First-principles data

We ran r²SCAN+rVV10 on the reaction O-H* + HfCl4 → O-HfCl3* + HCl at a full inhibitor layer of phenylphosphonic acid (bound by PhPO3H2 + OH* → PC6H5O3* + H* + H2O; 3.3 per nm²), less one molecule per cell, on amorphous HfO2 with 6.7×10¹⁴ OH/cm² (cell footprint 1.19 nm²) (remark: not checked against measurements; from a constrained structure, not a true saddle; one patch of a glass that a learned potential made; the true top may be higher) and found that its energy of the transition state with respect to the separated reactants is -0.34 eV, its activation energy from the adsorbed state is 1.20 eV and its change in transition-state energy on inhibition, inhibited minus uninhibited, most favourable site on each surface is 1.30 eV.
When the reaction Ru(tmm)(CO)3 → Ru(tmm)(CO)2* + CO* (Ru(tmm)(CO)3 = tricarbonyl(trimethylenemethane)ruthenium) at a full inhibitor layer of CF3C2H4SH (bound by CF3C2H4SH → C3H4SF3* + ½ H2; 5.6 per nm²), less one molecule per cell, on TiN (100), bare (cell footprint 1.78 nm²) is calculated with r²SCAN+rVV10 (remark: not checked against measurements; a structure isn't fully relaxed; from a constrained structure, not a true saddle), the energy of the transition state with respect to the separated reactants is 2.36 eV and the change in transition-state energy on inhibition, inhibited minus uninhibited, most favourable site on each surface is 3.13 eV.
When the reaction TiBr4 → TiBr4* (between the inhibitors) at a full inhibitor layer of butanethiol (bound by BuSH → C4H9S* + ½ H2; 5.7 per nm²), less one molecule per cell, on Ru(0001) (clean surface) (cell footprint 1.57 nm²) is calculated with r²SCAN+rVV10 (remark: not checked against measurements; the inhibitors move aside, over an unknown barrier; the top may be a constrained point on the way into the layer), the energy of the transition state with respect to the separated reactants is 0.07 eV.
We ran rev-vdW-DF2//r²SCAN+rVV10 on the reaction [C6H6N]* + Ir(MeCp)(chd) → MeCp* + [C6H6N]Ir(chd) (Ir(MeCp)(chd) = (1,3-cyclohexadiene)(methylcyclopentadienyl)iridium) at a full inhibitor layer of aniline (bound by aniline → C6H6N* + ½ H2; 5.4 per nm²) on Cu(111) (clean surface) (cell footprint 1.48 nm²) (remark: not checked against measurements; a surface atom is drawn up, over an unknown barrier; an inhibitor lifts off the surface, over an unknown barrier; from a constrained structure, not a true saddle) and found that its energy of the transition state with respect to the separated reactants is 2.83 eV and its activation energy from the adsorbed state is 3.28 eV.
When the reaction O-[C3H9Si]* + Mn(iPr-amd)2 → O-Mn(iPr-amd)* + [C3H9Si]iPr-amd (Mn(iPr-amd)2 = bis(N,N'-diisopropylacetamidinato)manganese) at a full inhibitor layer of (dimethylamino)trimethylsilane (bound by SiMe3(NMe2) + H* → SiC3H9* + C2H7N; 2.8 per nm²), less one molecule per cell, on amorphous SiO2 with 4.1×10¹⁴ OH/cm² (cell footprint 1.45 nm²) is calculated with optB88-vdW//r²SCAN+rVV10 (remark: not checked against measurements; a higher saddle may lie on the way; an unconfirmed saddle; one patch of a glass that a learned potential made; the slab has a lower form), the energy of the transition state with respect to the separated reactants is 1.62 eV.
We ran rev-vdW-DF2//r²SCAN+rVV10 on the reaction MoO2Cl2 → MoO2Cl* + Cl* at a full inhibitor layer of butanethiol (bound by BuSH → C4H9S* + ½ H2; 6.1 per nm²), less one molecule per cell, on W(110) (clean surface) (cell footprint 1.48 nm²) (remark: not checked against measurements; the inhibitors move aside, over an unknown barrier; the reference layer relaxed to a lower form; the top may be a constrained point on the way into the layer) and found that its energy of the transition state with respect to the separated reactants is -0.64 eV.